Calculated properties

compound, space group, system, functional, remark, result
glassy MgAl2O4, -, "one He atom, at one cell's bottleneck, in a ring of 4 Al and 4 O atoms, centred 1.67 Å from the nearest atom of the undisturbed glass, closest contact He to Al 2.00 Å, at the transition state", r2SCAN+rVV10, a learned potential made the glass; bonds of the glass change, Bader charge on He -0.06 e; maximum atomic displacement of the glass 0.45 Å; glass strain energy 0.34 eV
Mo3Si, Pm-3n, "He_i, another low-lying configuration, helium surrounded by 3 molybdenum and 1 silicon atoms, 1.66 Å from the nearest silicon position in the pristine host", r2SCAN, -, Bader charge on He -0.18 e; He Bader volume 3.4 Å3
Al3Nb, I4/mmm, "helium interstitial migration, at the energy maximum along the (001) in-plane migration path, 3 Al and 1 Nb around He", r2SCAN, -, Bader charge on He -0.23 e; He Bader volume 4.7 Å3